formula & symmetry & theory & K0 [GPa] \\
\hline
Na3YLu2S6 & C2/m & DFT-PBEsol & 51 \\
Pb2SSe & P3m1 & revPBE & 29 \\